DFT results

crystal  symmetry  method  result
monoclinic Zn3CuCa3  No. 12  r²SCAN  field gradient Vzz (Cu) 1.08 ×10²¹ V/m²; field gradient's asymmetry (Cu) 0.71; quadrupole coupling size (Cu) 5.73 MHz; highest NQR line (Cu) 3.09 MHz
monoclinic NiGeAs4  No. 14  r²SCAN  field gradient Vzz (Ni) -1.27 ×10²¹ V/m²; field gradient's asymmetry (Ni) 0.48; quadrupole coupling size (Ni) 4.98 MHz; highest NQR line (Ni) 2.58 MHz; field gradient Vzz (Ge) -1.23 ×10²¹ V/m²; field gradient's asymmetry (Ge) 0.70
orthorhombic NbBa2N3  No. 64  r²SCAN  field gradient Vzz (Nb) 4.50 ×10²¹ V/m²; field gradient's asymmetry (Nb) 0.91; quadrupole coupling size (Nb) 34.8 MHz; highest NQR line (Nb) 5.39 MHz
CaMn6GaGe5  P-6m2  r²SCAN  field gradient Vzz (Ca) 0.24 ×10²¹ V/m²; field gradient's asymmetry (Ca) 0.32; quadrupole coupling size (Ca) 0.240 MHz; highest NQR line (Ca) 0.051 MHz; field gradient Vzz (Mn) -5.37 ×10²¹ V/m²; field gradient's asymmetry (Mn) 0.27
hexagonal GaMnMoC  No. 187  r²SCAN  field gradient Vzz (Mo) 2.61 ×10²¹ V/m²; field gradient's asymmetry (Mo) 0.00; quadrupole coupling size (Mo) 1.39 MHz; highest NQR line (Mo) 0.416 MHz; field gradient Vzz (Mn) -1.53 ×10²¹ V/m²; field gradient's asymmetry (Mn) 0.00
RbSnGeTe3  Cmcm  r2SCAN+rVV10  field gradient Vzz (Rb) -1.64 ×10²¹ V/m²; field gradient's asymmetry (Rb) 0.59; quadrupole coupling size (Rb) 5.29 MHz; highest NQR line (Rb) 2.80 MHz; field gradient Vzz (Sn) -4.70 ×10²¹ V/m²; field gradient's asymmetry (Sn) 0.20
MgPtCuAu  Pmmm  r²SCAN  field gradient Vzz (Mg) 0.93 ×10²¹ V/m²; field gradient's asymmetry (Mg) 0.36; quadrupole coupling size (Mg) 4.47 MHz; highest NQR line (Mg) 1.31 MHz; field gradient Vzz (Cu) 2.48 ×10²¹ V/m²; field gradient's asymmetry (Cu) 0.85
monoclinic Cu2LiRb3Br8  No. 12  r2SCAN+U+rVV10  field gradient Vzz (Li) -0.119 ×10²¹ V/m²; field gradient's asymmetry (Li) 0.01; quadrupole coupling size (Li) 0.115 MHz; highest NQR line (Li) 0.057 MHz; field gradient Vzz (Cu) -16.4 ×10²¹ V/m²; field gradient's asymmetry (Cu) 0.34
W2Co  I4/mcm  r²SCAN  field gradient Vzz (W) 4.05 ×10²¹ V/m²; field gradient's asymmetry (W) 1; field gradient Vzz (Co) 1.89 ×10²¹ V/m²; field gradient's asymmetry (Co) 0.00; quadrupole coupling size (Co) 19.2 MHz; highest NQR line (Co) 4.11 MHz
orthorhombic InSe2O5F  No. 20  r²SCAN  field gradient Vzz (In) 7.00 ×10²¹ V/m²; field gradient's asymmetry (In) 0.24; quadrupole coupling size (In) 131 MHz; highest NQR line (In) 21.7 MHz
orthorhombic SnCrF5  No. 71  r2SCAN+U  field gradient Vzz (Cr) -4.03 ×10²¹ V/m²; field gradient's asymmetry (Cr) 0.80; quadrupole coupling size (Cr) 14.6 MHz; highest NQR line (Cr) 8.04 MHz; field gradient Vzz (Sn) -6.28 ×10²¹ V/m²; field gradient's asymmetry (Sn) 0.98
hexagonal AuPdSr2Sb2  No. 187  r2SCAN+rVV10  field gradient Vzz (Sr) -0.58 ×10²¹ V/m²; field gradient's asymmetry (Sr) 0.00; quadrupole coupling size (Sr) 4.31 MHz; highest NQR line (Sr) 0.719 MHz; field gradient Vzz (Pd) 4.24 ×10²¹ V/m²; field gradient's asymmetry (Pd) 0.00
monoclinic WLaBO6  No. 4  r²SCAN  field gradient Vzz (B) 2.71 ×10²¹ V/m²; field gradient's asymmetry (B) 0.51; quadrupole coupling size (B) 2.66 MHz; highest NQR line (B) 1.39 MHz
tetragonal SnRh2LaSb  No. 129  r²SCAN  field gradient Vzz (Sb) -4.11 ×10²¹ V/m²; field gradient's asymmetry (Sb) 0.00; quadrupole coupling size (Sb) 54.0 MHz; highest NQR line (Sb) 16.2 MHz
BiInSn2Te5  Cmc21  r2SCAN+rVV10  field gradient Vzz (Bi) 3.09 ×10²¹ V/m²; field gradient's asymmetry (Bi) 0.55; quadrupole coupling size (Bi) 31.5 MHz; highest NQR line (Bi) 5.13 MHz; field gradient Vzz (In) -4.54 ×10²¹ V/m²; field gradient's asymmetry (In) 0.70
monoclinic AcPb2TlBr8  No. 10  r2SCAN+rVV10  field gradient Vzz (Tl) 3.38 ×10²¹ V/m²; field gradient's asymmetry (Tl) 0.65; field gradient Vzz (Pb) -7.61 ×10²¹ V/m²; field gradient's asymmetry (Pb) 0.79; field gradient Vzz (Ac) 8.03 ×10²¹ V/m²; field gradient's asymmetry (Ac) 0.60
orthorhombic Rh2Ge  No. 62  r²SCAN  field gradient Vzz (Ge) 5.87 ×10²¹ V/m²; field gradient's asymmetry (Ge) 0.27; quadrupole coupling size (Ge) 27.8 MHz; highest NQR line (Ge) 4.61 MHz
trigonal ScZnRbCl6  No. 163  r2SCAN+rVV10  field gradient Vzz (Cl) -6.34 ×10²¹ V/m²; field gradient's asymmetry (Cl) 0.53; quadrupole coupling size (Cl) 12.5 MHz; highest NQR line (Cl) 6.54 MHz
NaUBr5  C2/c  r2SCAN+U  field gradient Vzz (Na) -0.62 ×10²¹ V/m²; field gradient's asymmetry (Na) 0.98; quadrupole coupling size (Na) 1.56 MHz; highest NQR line (Na) 0.894 MHz
tetragonal CdSm2Ge2  No. 127  r²SCAN  field gradient Vzz (Cd) -3.69 ×10²¹ V/m²; field gradient's asymmetry (Cd) 0.00; field gradient Vzz (Ge) -11.3 ×10²¹ V/m²; field gradient's asymmetry (Ge) 0.34; quadrupole coupling size (Ge) 53.6 MHz; highest NQR line (Ge) 8.86 MHz
orthorhombic CuNi5B2  No. 71  r²SCAN  field gradient Vzz (Cu) 2.83 ×10²¹ V/m²; field gradient's asymmetry (Cu) 0.79; quadrupole coupling size (Cu) 15.0 MHz; highest NQR line (Cu) 8.26 MHz; field gradient Vzz (B) 0.15 ×10²¹ V/m²; field gradient's asymmetry (B) 0.86
orthorhombic Zr2BC  No. 63  r²SCAN  field gradient Vzz (B) -0.54 ×10²¹ V/m²; field gradient's asymmetry (B) 0.22; quadrupole coupling size (B) 0.526 MHz; highest NQR line (B) 0.265 MHz; field gradient Vzz (C) -0.74 ×10²¹ V/m²; field gradient's asymmetry (C) 0.07
VBO4  I-4  r²SCAN  field gradient Vzz (V) -1.33 ×10²¹ V/m²; field gradient's asymmetry (V) 0.00; quadrupole coupling size (V) 1.67 MHz; highest NQR line (V) 0.359 MHz; field gradient Vzz (B) -0.035 ×10²¹ V/m²; field gradient's asymmetry (B) 0.00
TiWC  P21/c  r²SCAN  field gradient Vzz (C) 0.21 ×10²¹ V/m²; field gradient's asymmetry (C) 0.37